We ran r2SCAN+rVV10 on the reaction MoO2Cl2 → MoO2Cl* + Cl* (dissociative adsorption) on Mo(110), with half a layer of O in threefold hollows (2×1) (1.12 nm² cell) (remark: its electronic state is in doubt; other bonds change too) and found that its Mo-Cl distance at the transition state (a bond that the reaction breaks) is 2.78 Å and its lower bound on the transition state's imaginary frequency is 79 cm-1.